First-principles data

* barium titanium platinum oxide Ba4Ti2PtO10 in Cmce, [010] axis strained uniaxially by +3%: PBEsol (remark: doubtful) directional harmonic mean hole mass ⟨1/mh*⟩⁻¹ 2.752 m0, E_strained − E_unstrained 4.484 meV atom⁻¹
* Al4GeO8 in C2/m: revPBE+D3 (remark: doubtful) directional harmonic mean hole mass ⟨1/mh*⟩⁻¹ 3.944 m0
* orthorhombic lanthanum dititanate in Cmc2_1: LDA directional harmonic mean hole mass ⟨1/mh*⟩⁻¹ 3.651 m0
* thallium bismuth diselenide (TlBiSe2) in R-3m: PW91 (remark: doubtful: the gap is so narrow that the bands may be inverted) directional harmonic mean hole mass ⟨1/mh*⟩⁻¹ 0.145 m0
* ordered Ge0.5Si0.5O2 in C2, under biaxial strain of +0.8% in the (001) plane: LDA (remark: doubtful) directional harmonic mean hole mass ⟨1/mh*⟩⁻¹ 3.131 m0
* ordered Na0.5Li0.5AlS2 in C222_1: optB88-vdW directional harmonic mean hole mass ⟨1/mh*⟩⁻¹ 1.074 m0
* W2Mo2Te5SSe2 in Cm: optB88-vdW directional harmonic mean hole mass ⟨1/mh*⟩⁻¹ 1.346 m0
* zinc blende ZnS in F-43m: LDA directional harmonic mean hole mass ⟨1/mh*⟩⁻¹ 0.349 m0; vs lab value: hole mass 0.59 m_e (zincblende, 300 K)
* ordered Hf0.75Ti0.25S2 in P2/m: LDA+U directional harmonic mean hole mass ⟨1/mh*⟩⁻¹ 0.567 m0
* ordered Hf0.25Ti0.75O2 in P2/m: PBEsol directional harmonic mean hole mass ⟨1/mh*⟩⁻¹ 2.192 m0
* potassium tantalum bismuth oxide K2TaBiO6 in Fm-3m: r²SCAN+D3(BJ)-ATM (remark: doubtful) directional harmonic mean hole mass ⟨1/mh*⟩⁻¹ 1.418 m0
* bismuth(III) oxyiodide (BiOI) in Pnma: PBE+D3(BJ) directional harmonic mean hole mass ⟨1/mh*⟩⁻¹ 0.790 m0